r2SCAN shifted to the HSE06 gap run on ZnMoO4·H2O (space group C2/c, No. 15) finished: onset of direct absorption at 1 per μm = 5.17 eV, calculated onset above band gap = 0.29 eV, onset of direct absorption at 10 per μm = 5.40 eV, direct absorption at 589 nm = 0.00 per μm, efficiency of an ideal solar cell 0.5 μm thick by direct absorption = 0.0 %